Rb2GaAlSn4 (space group P2_1); HSE06 hybrid DFT; theoretical energy gap: 0.8 eV
NaH (space group F-43m); HSE06 hybrid DFT; theoretical energy gap: 4.6 eV
MgIn2P12N22 (space group C2/m); HSE06 hybrid DFT; theoretical energy gap: 4.2 eV
anatase (TiO2); TASK; theoretical energy gap: 3.0 eV [experiment: band gap 3.2 eV (anatase, bulk value)]
Cu2SnSiS4 (space group P3_1); HSE06 hybrid DFT; theoretical energy gap: 2.4 eV
TiPt4Zn2Al (space group P4/mmm); DFT (PBEsol); theoretical energy gap: 0.0 eV
La2FeRhO6 (space group P21/c); r2SCAN meta-GGA; theoretical energy gap: 0.9 eV
Co3Ge7 (space group Im-3m); r2SCAN meta-GGA; theoretical energy gap: 0.0 eV
CaBeO2 (space group I-42d); DD-RSH-CAM; theoretical energy gap: 8.3 eV
Ga2HfS4 (space group P3m1); HSE06 hybrid DFT; theoretical energy gap: 1.4 eV
AgSbO3 (space group F-43m); HSE06 hybrid DFT; theoretical energy gap: 1.9 eV [experiment: AgSbO3 (phase not stated): band gap 2.4 eV]
AlGeAs (space group P3m1); r2SCAN meta-GGA; theoretical energy gap: 1.1 eV